Calculated properties

compound; space group; system; theory; remark; result
4H-SiC; -; C_i-P_Si complex, 4H polytype, charge +1, spin 1, on the hexagonal site of Si, about Cs symmetry, nucleus: P with 4 C at 1.70 to 1.82 Å, part of the defect, 2.61 Å from the atom with the most spin; DFT-HSE06; -; "net spin on the atom (in its Voronoi cell) 0.087 electrons; net s spin on the atom (in its PAW sphere) 0.014 electrons; net p spin on the atom (in its PAW sphere) 0.023 electrons; net d spin on the atom (in its PAW sphere) 0.037 electrons"
a free-standing (001) film of 6 cation layers cut from tetragonal (P42/nmc) Hf0.5Zr0.5O2; -; indexed on a 3.6 × 3.6 × 5.2 Å cell, Hf and Zr in alternate planes, with 2 HF taken up on each face per 26 Å² cell; HSE06 on r2SCAN+rVV10 geometries; not checked against measurements; energy of the crystal that it was cut from relative to the bulk monoclinic (P21/c) phase 124.3 meV per cation
the reaction Ir(acac)2* → Ir(CH3C(O)CHC(CH2)O)(acac)* + H* on Si-terminated IrSi(011) (axes b < a < c); -; acac: acetylacetonate; optB88-vdW//rev-vdW-DF2; this method puts whole depositions too far uphill; reaction energy (each species adsorbed separately) 0.15 eV
neutral K atom interacting with a neutral Ni atom in vacuum; -; lowest electronic state found, head-on collision, vs. center-of-mass energy; scalar-relativistic PBE0; not checked against measurements; "distance of closest approach (at 1 eV) 1.831 Å; distance of closest approach (at 3 eV) 1.609 Å; distance of closest approach (at 10 eV) 1.378 Å; distance of closest approach (at 30 eV) 1.160 Å; distance of closest approach (at 100 eV) 0.904 Å; distance of closest approach (at 300 eV) 0.696 Å"
H2 adsorbed on Ru(0001) precovered with 2.9 tmm per nm²; -; 1.02 nm² cell, tmm: trimethylenemethane; rev-vdW-DF2; an adsorbed state may be short-lived; "net Bader charge on the adsorbate -0.06 e; work function change on adsorption 0.00 eV; highest harmonic wavenumber of the adsorbate 2283 cm-1"
H atom transfer from adsorbed SiHBr2 to the Si-terminated (112) surface of tetragonal MoSi2, leaving SiBr2*; -; -; rev-vdW-DF2; -; "Si-H distance in the transition state (breaking bond) 1.64 Å; magnitude of the transition state's imaginary frequency (rigid slab) 35 cm-1; net Bader charge on the adsorbate in the transition state -0.35 e; zero-point correction to the forward barrier -0.06 eV"
an extra W atom in amorphous WSi2; -; relaxed from the largest voids, mean over sites; PBEsol on r2SCAN geometries; "the same calculation in r2SCAN missed its lab check; a learned potential made the glass; the glass settled further at some sites; single hops understate the barrier to diffusion"; "barrier of the easiest single hop 1.24 eV; solution energy at the easiest hop's saddle (against bulk W) 1.29 eV"
gas-phase dissociative electron attachment e⁻ + TaCl(OEt) → TaCl⁻ + OEt; -; -; CCSD(T)//ωB97X-D3(BJ); "not checked against measurements; a ground state's spin is unsure; a structure keeps a stray imaginary mode"; thermochemical threshold energy at 0 K 4.33 eV
grain-boundary diffusion of B along the Σ11 (113)[1-10] symmetric tilt boundary of fcc Rh; -; -; DFT-PBEsol; the same calculation in r2SCAN missed its lab check; "activation energy including any defect formation (along [1-10]) 2.15 eV; activation energy including any defect formation (along [33-2]) 2.53 eV; activation energy in the easiest direction minus the bulk's -0.15 eV; activation energy in the easiest direction minus the bulk's, plus the segregation energy -1.14 eV"
the gas-phase ion-pair formation e⁻ + MoCp2(OMe)2 → MoCp(OMe)2⁺ + Cp⁻ + e⁻; -; -; PBE0-D3(BJ)//ωB97X-D3(BJ); not checked against measurements; thermochemical threshold energy at 0 K 6.26 eV
CCHCHCC/β-Mo2N(001) (mixed Mo/N termination); -; -; optB88-vdW//rev-vdW-DF2; the same calculation in rev-vdW-DF2 missed its lab check; formation energy (against CH4(g) and H2(g)) 5.29 eV
an extra Ru atom in amorphous ZrB2; -; relaxed from the largest voids, mean over sites; RPBE on r2SCAN geometries; "the same calculation in r2SCAN missed its lab check; a learned potential made the glass; some hops end in hardly any well; single hops understate the barrier to diffusion"; "barrier of the easiest single hop 1.80 eV; solution energy at the easiest hop's saddle (against bulk Ru) 1.55 eV"
gas-phase addition of H2 to MoO2Br2 to form Mo(OH)2Br2; -; -; ωB97X-D3(BJ); -; "H-H distance (broken bond, in the product) 4.20 Å; H-H Mayer bond order (broken bond, in the product) 0.00; H-O distance (new bond in the product) 0.97 Å; H-O Mayer bond order (new bond in the product) 0.93; Hirshfeld charge on the Mo in the product 0.71 e"
neutral As atom interacting with a neutral La atom in vacuum; -; lowest electronic state found, head-on collision, vs. center-of-mass energy; scalar-relativistic r2SCAN; "not checked against measurements; r2SCAN's free La atom has a configuration that isn't the lowest in CCSD(T)"; "distance of closest approach (at 1 eV) 1.941 Å; distance of closest approach (at 3 eV) 1.870 Å; distance of closest approach (at 10 eV) 1.710 Å; distance of closest approach (at 30 eV) 1.485 Å; distance of closest approach (at 100 eV) 1.191 Å"
Cl on S's site in free-standing monolayer WSSe (Janus 2H); -; -; r2SCAN+rVV10; -; most stable charge with Fermi level in mid gap 1 e
BaTiO3 (perovskite); -; monodomain R3m crystal, stress-free lattice, a ≤ b ≤ c in the pseudocubic frame, fixed-strain values at 0 K; DFT-PBEsol; "the same calculation in r2SCAN+rVV10 missed its lab check; the cell is polar, so this may be a frozen ferroelectric's response"; "lowest principal static permittivity 34.4; middle principal static permittivity 66.1; highest principal static permittivity 67.4"
first intermediate in the aqueous cleavage of the Ge-Si bond of Ge(SiH3)(OH)2-SiH3 (a cluster model of SiGe) by HF2⁻ with NH4⁺; -; "3 further explicit waters, etchant at 1 mol/L, its parts already together, associative path; at this point: adduct"; ωB97M-V/SMD//B3LYP-D4; -; "Ge-Si Wiberg bond order (bond to the leaving group) 0.94; intrinsic atomic orbital charge on the central Ge 0.87 e; intrinsic atomic orbital charge on the leaving Si 0.41 e; Ge-F Wiberg bond order (new bond) 0.19"
polar orthorhombic (Pca21) Hf0.5Zr0.5O2 with Te on 12.5% of the cation sites; -; stress-free, one quasi-random Hf14Zr14Te4O64 cell, single domain, axis 1 the long one and 3 along the polarization as counted from fluorite; DFT-HSE06; "not checked against measurements; functionals disagree widely"; piezoelectric constant e33 -0.41 C/m²
reaction Ir(acac)3* → Ir(acac)2* + acac* on Ir(111) precovered with 1.9 acac per nm²; -; 1.61 nm² cell, acac: acetylacetonate; harmonic transition-state theory on optB88-vdW//rev-vdW-DF2; "the same calculation in rev-vdW-DF2 missed its lab check on clean surfaces' barriers; the barrier may be too high, as the path starts above the reactants' lowest state; DFT didn't follow the whole path; may be too fast, as any rise to the separated fragments isn't counted"; "log10 of the forward rate constant in s⁻¹ (200 °C) -13.5; log10 of the forward rate constant in s⁻¹ (300 °C) -9.5; log10 of the forward rate constant in s⁻¹ (400 °C) -6.7; log10 of the reaction probability per collision from the gas (300 °C, if the layer doesn't block it) -17.5"
reaction 3 MoH2Cp2(g) + 1/2 Si2H6(g) → Mo3Si(s) + 6 CpH(g) + 3/2 H2(g); -; -; RPBE//rev-vdW-DF2; this method missed its lab check, putting depositions too far uphill; "electronic reaction energy -1.66 eV; reaction free energy with each gas at 1 bar (200 °C) -4.53 eV; reaction free energy with each gas at 1 bar (300 °C) -5.16 eV; reaction free energy with each gas at 1 bar (400 °C) -5.77 eV"
rutile MgF2; P42/mnm; O on F's site; r2SCAN with HSE06 band edges; this method missed its lab check on levels; "zero phonon line (hole capture at charge -1) 5.17 eV; relaxation energy (hole capture at charge -1) 1.77 eV; mean phonon energy (hole capture at charge -1) 62 meV; lower bound on the Huang Rhys factor (hole capture at charge -1) 28.4; classical barrier to nonradiative capture (hole capture at charge -1) 1.62 eV; emission width at 300 K (hole capture at charge -1) 0.86 eV"
bare amorphous HfO2 surface; -; etch step CH3F(g) → CH3 (on 1 O) + F (on 1 Hf) (CH3F breaking its C-F bond), simulation cell with a 1.19 nm² cross-section parallel to the surface; transition-state theory on ωB97M-V//r2SCAN+rVV10; "not checked against measurements; one patch of a glass that a learned potential made"; "log10 of the rate of crossing the barrier in s⁻¹ (from the gas at 1 Torr, per free site, 250 °C) 0.8; log10 of the rate of crossing the barrier in s⁻¹ (from the gas at 1 Torr, per free site, 600 °C) 1.3; log10 of the rate constant of crossing the barrier in s⁻¹ (from the adsorbed state, 25 °C) -6.1; log10 of the rate constant of crossing the barrier in s⁻¹ (from the adsorbed state, 250 °C) 1.7; log10 of the rate constant of crossing the barrier in s⁻¹ (from the adsorbed state, 600 °C) 6.0"
*AlH(CH3)2I → *Al(CH3)2I + *H on Al3Ti(110) (Al-terminated); -; -; r2SCAN+rVV10//rev-vdW-DF2; "this method puts whole depositions too far uphill; a bond is so stretched that an adsorbate may be little more than its pieces; an adsorbate has partly split"; reaction energy (each species adsorbed separately) 0.11 eV
a-InGaZnO (In:Ga:Zn = 4:1:1); -; "O atom (bonded to 3 In and 1 Zn; 3.30 Å from the defect) at an O vacancy holding two H (charge 0; as two H on metals; the missing O was bonded to 3 In and 1 Ga; nearest metals In at 2.2 Å, In at 2.2 Å, In at 2.2 Å, Ga at 2.3 Å and In at 3.1 Å)"; HSE06 on r2SCAN geometries; "such values missed their lab check; a learned potential made the glass"; quadrupole coupling C_Q of ¹⁷O 2.70 MHz